Simulation summary

1. La₅Zn₂Te [I4/mcm]: r2SCAN+D4 density of states within about 0.4 eV of the Fermi level 1.068 states/eV per atom
2. Hf₆TiN₇ [R3̄m], substitutional O impurity at the N site (ON) (site 2 of 4), x_O = 14.3%: rev-vdW-DF2 density of states within about 0.4 eV of the Fermi level 0.341 states/eV per atom
3. Ti₂Sn₃SSe₉ [P1], substitutional Br impurity at the Se site (BrSe) (site 6 of 9), on 1 of 18 sublattice sites: N12 density of states within about 0.4 eV of the Fermi level 0.332 states/eV per atom
4. MgScPt₄Si₂ [Amm2], substitutional Au impurity at the Pt site (AuPt) (site 2 of 2), on 1 of 12 sublattice sites: MS0 density of states within about 0.4 eV of the Fermi level 0.271 states/eV per atom
5. Y₂IrRh₃Ge₄ [C222], substitutional Bi impurity at the Ge site (BiGe) (next to 1 Ge and 4 Rh), on 1 of 12 sublattice sites: HSE06 density of states within about 0.4 eV of the Fermi level 0.311 states/eV per atom
6. LiAg₄Cu [Amm2]: HSE06 density of states within about 0.4 eV of the Fermi level 0.247 states/eV per atom
7. YSc2Zn [P4/mmm]: HSE12 density of states within about 0.4 eV of the Fermi level 0.709 states/eV per atom
8. ordered Mg₀.₆₂₅Zn₀.₃₇₅ [P6₃/mcm], substitutional Sn impurity at the Mg site (SnMg) (8-fold site), on 1 of 20 sublattice sites: HSE06 density of states within about 0.4 eV of the Fermi level 0.309 states/eV per atom